## Cu(110) slab with a single S-for-Cu substitution at 1.2 Å depth, structural relaxation displaces sulfur from the site
rev-vdW-DF2 results
vertical position of S above the clean surface's outermost atoms: 1.05 Å
off-site relaxation distance of sulfur: 2.21 Å
S–Cu nearest-neighbour distance: 2.29 Å
AIM atomic charge q_S: -0.64 e
maximum host-atom displacement: 0.20 Å

## hexagonal lanthanum sesquioxide (P3̄m1, no. 164), H-H pair (Hᵢ–Hᵢ), charge -1, spin 1/2, about C2 symmetry, nucleus: H with 6 O at 2.55 to 2.56 Å and 6 La at 2.63 to 2.66 Å, part of the defect, 3.96 Å from the atom with the most spin
HSE results
remark: this charge is never the stable one
isotropic hyperfine constant a of the ¹H nucleus: 1.24 MHz
axial component b of the ¹H hyperfine tensor (with A∥ = a + 2b): 1.08 MHz
net spin within the atom's Voronoi cell: 0.000 electrons

## Si0.5Ge0.5(100)-(2×1), with one H on each dimer atom, reaction Ge-H* + aniline → Ge-NHPh* + H2, 1.22 nm² cell, gas at 10 Pa
transition-state theory on ωB97M-V//r2SCAN+rVV10 results
remark: r2SCAN+rVV10 missed its lab check on sticking probabilities; from a constrained structure, not a true saddle; one random arrangement of the alloy; with estimated vibrations
log10 of the surface reaction rate constant relative to the adsorbed state, k in s⁻¹, T = 250 °C: -10.6

## amorphous indium gallium zinc oxide with an atomic ratio of In:Ga:Zn = 1:3:6, O atom (neighbours Ga at 1.81 Å (which has 4 O), Zn at 1.88 Å (4 O), Zn at 1.91 Å (4 O); 2.96 Å from the defect) at an O vacancy (charge +2; the missing O was bonded to 1 Ga and 3 Zn; nearest metals Zn at 2.0 Å, Zn at 2.5 Å, Zn at 2.7 Å, Ga at 2.8 Å and Ga at 3.1 Å)
r2SCAN ΔSCF results
remark: not checked against measurements; a learned potential made the glass; includes a lasting rearrangement of the glass; without the cell's charged background, about 0.2 eV higher per unit of positive charge
O 1s XPS binding energy shift vs. the mean over O atoms in the defect-free film: -0.41 eV

## α-cristobalite SiO₂(101) with 4.9 single Si-OH groups per nm², reaction O-Hf(NEtMe)3* + H → O-Hf(NEtMe)2* + HNEtMe (ligand's removal by a hydrogen atom; following O-H* + Hf(NEtMe)4 → O-Hf(NEtMe)3* + HNEtMe; the grafted Hf is bonded to one O and one OH of the surface), in-plane supercell area 1.63 nm²
ωB97M-V//r2SCAN+rVV10 results
remark: not checked against measurements
E(separated products) − E(separated reactants): 0.32 eV

## otherwise H-covered Si(001)-2×1 with rebonded SB steps, reaction B(CH3)3(g) → B(CH3)2* + CH3* (dissociative adsorption) at two neighbouring rebonded atoms at a step's foot (bare Si and bare Si), 4.73 nm² cell
r2SCAN+rVV10 results
zero-point energy correction to the activation energy from the adsorbed state: 0.02 eV
ZPE correction to the apparent activation barrier, measured from the separated reactants: 0.03 eV
ZPE(adsorbed state before reaction) − ZPE(separated reactants): 0.01 eV
change in zero-point energy from the separated reactants to the product: 0.04 eV

## gaseous AlF2(SMe2), name: (dimethyl sulfide)difluoroaluminium
ωB97M-V//ωB97X-D3(BJ) results
remark: not checked against measurements
adiabatic EA with the anion optimized to a complex of weakly interacting fragments: 1.57 eV

## intermediate of the gas-phase silylation Ir(Me-amd)(CO)2 + SiH4 → Ir(SiH3)(CO)2 + HMe-amd, singlet, whose only reacting bonds are the old Ir-N and the new Ir-Si; HMe-amd: N,N'-dimethylacetamidine, Me-amd: N,N'-dimethylacetamidinate
ωB97X-D3(BJ) results
H-N internuclear distance for the bond formed in going from reactants to products: 2.86 Å
Mayer bond order of the H–N bond formed in the reaction: 0.00

## gas-phase ion-pair formation e⁻ + InH3(NCMe) → InH2(NCMe)⁺ + H⁻ + e⁻, NCMe: acetonitrile
CCSD(T)//ωB97X-D3(BJ) results
remark: not checked against measurements
thermodynamic energy threshold E_thr at 0 K: 7.79 eV

## MoO(OH)I₂* dissociation to MoO₂I₂* + H* at the (321) surface of molybdenum
r2SCAN+rVV10//rev-vdW-DF2 results
remark: the same calculation in rev-vdW-DF2 missed its lab check; a bond is so stretched that an adsorbate may be little more than its pieces; the barrier may be far too high, as the path may not begin at the reactant's lowest pose
reaction barrier measured from the adsorbed reactant: 0.84 eV

## oxygen vacancy in amorphous In–Ga–Zn–O (In:Ga:Zn = 1:2:1), model 3 (171 atoms/cell)
r2SCAN + transition-state theory results
remark: a learned potential made the glass; not checked against measurements; corrected for the glass's own relaxation
activation energy of the defect's diffusivity at charge +2, 100 to 400 °C: 1.53 eV
log10 D_0 (cm²/s), q = +2, 100–400 °C: -1.2

## amorphous Ga2O3, O atom (bonded to 3 Ga; 2.91 Å from the defect) at interstitial H (charge -1; as H on metal; nearest metals Ga at 1.6 Å, Ga at 2.5 Å, Ga at 2.6 Å, Ga at 2.8 Å and Ga at 3.7 Å)
LAK on r2SCAN geometries results
remark: such values missed their lab check; a learned potential made the glass; usually not the lowest form at this charge; includes a lasting rearrangement of the glass
C_Q (e²qQ/h) of ¹⁷O: 6.39 MHz

## gaseous SbClBr, name: bromochloroantimony
ωB97M-V//ωB97X-D3(BJ) results
energy change of the cation on relaxation from the neutral geometry: -0.10 eV

## 4H-carborundum, H-vacancy pair (Hᵢ–V_{Si}), 4H polytype, charge -2, C1 but nearly Cs symmetry, local vibrational mode: the 3rd highest of 3, a bend or wag of H across its bond to C
RPBE at r2SCAN's lattice results
remark: may lie within the host's longitudinal optical band
harmonic wavenumber: 977 cm^-1

## α-aluminum(III) oxide, N in an interstitial position (Nᵢ), lowest-energy configuration for each charge state
HSE results
remark: not checked against measurements
minimum principal component of the elastic dipole tensor, charge state -1, Fermi level at the valence band maximum (positive for expansion): 7.9 eV
median eigenvalue of P_ij for q = -1 and E_F = E_v (positive = lattice expansion): 15.4 eV
maximum principal elastic dipole, charge -1, E_F − E_VBM = 0 (positive for expansion): 24.1 eV

## the reaction CH3C(C)CH* → CH3C(C)C* + H* on Ni(111)
RPBE//rev-vdW-DF2 results
remark: not checked against measurements
energy of reaction with all species adsorbed separately: 0.17 eV

## slab model of the tetragonal Hf₀.₅Zr₀.₅O₂ (001) surface (P42/nmc, free-standing, 6 cation layers), 3.6 x 3.6 x 5.2 Å reference cell for hkl, interleaved Hf and Zr planes, top and bottom surfaces each with 1 NH₃ adsorbed per 26 Å² cell
r2SCAN+rVV10 results
remark: not checked against measurements
energy of the parent bulk crystal relative to the bulk monoclinic (P21/c) phase: 94.5 meV per cation

## gaseous carbon tetrachloride (CCl4), Cl atom (bonded to C; one of 4 alike), isolated molecule
HSE06 ΔSCF on r2SCAN+rVV10 geometries results
Cl 2p3/2 binding energy (referenced to the vacuum level, calibrated to one measured line): 206.91 eV
E_B(Cl 2p3/2) − E_B(Cl 2p3/2, Cl bonded to H in HCl gas): -0.48 eV

## amorphous In-Ga-Zn oxide (In:Ga:Zn = 4:2:3), O atom (bonded to 1 In, 1 Ga and 1 Zn at 1.81 to 2.05 Å), defect-free, quenched sample 6
r2SCAN with semicore states results
remark: such values missed their lab check; a learned potential made the glass
C_Q (e²qQ/h) of ¹⁷O: 4.95 MHz

## a-Si₃N₄ slab terminated by NH₂ (4.3 nm⁻²) and NH (4.3 nm⁻²), reaction [C2H3O2]* + HfCl4 → Cl* + [C2H3O2]HfCl3 at a full inhibitor layer of acetic acid (bound by AcOH + NH2* → C2H3O2* + NH3; 4.3 per nm²), A = 1.16 nm², P = 10 Pa
transition-state theory on optB88-vdW//r2SCAN+rVV10 results
remark: not checked against measurements; its edge-sharing tetrahedra may be unusually reactive; one patch of a glass that a learned potential made; the slab has a lower form; with estimated vibrations
lg(r_net / s⁻¹) per site, competing pathways excluded, T = 150 °C: -20.1
lg(r_net / s⁻¹) per site, competing pathways excluded, T = 250 °C: -13.7
lg(r_net / s⁻¹) per site, competing pathways excluded, T = 350 °C: -9.5

## Al(EtCp)(CH3) adsorbed on Al/Co-terminated CoAl(110)
rev-vdW-DF2 results
minimum bond length from adsorbed-species aluminum to surface cobalt: 2.44 Å
d_min(Al_ads-Al_surf): 2.54 Å
minimum bond length from adsorbed-species carbon to surface cobalt: 2.06 Å
minimum bond length from adsorbed-species carbon to surface aluminum: 2.23 Å
largest Al-C bond length inside the adsorbate: 2.25 Å
length of the longest C-C bond within the adsorbed species: 1.52 Å

## orthorhombic tritantalum pentanitride, F replacing N (F_{N}), 8f site, CN = 3 (Ta), mean bond length 2.01 Å, with elemental-phase reservoirs
HSE results
remark: not checked against measurements
ΔH_f (E_F = E_VBM + E_g/2): -4.14 eV
preferred defect charge q with the electron chemical potential at mid-gap: 2 e
formation energy in the +2 charge state with the Fermi level at the valence band maximum: -6.41 eV

## gas-phase reaction In(nacnac) → In + nacnac, nacnac: N,N'-dimethyl-2,4-pentanediiminato
a collision-limit estimate on ωB97M-V//PBE0-D3(BJ) results
remark: not checked against measurements; spin-orbit coupling is treated only roughly
upper bound on log10(k∞/s⁻¹) at 200 °C: -17.8
upper bound on log10(k∞/s⁻¹) at 300 °C: -11.6
upper bound on log10(k∞/s⁻¹) at 400 °C: -7.3

## the gas-phase dissociation SiH2FCl⁺ → SiHFCl⁺ + H
ωB97M-V//ωB97X-D3(BJ) results
remark: not checked against measurements
dissociation energy (T = 0 K): 0.38 eV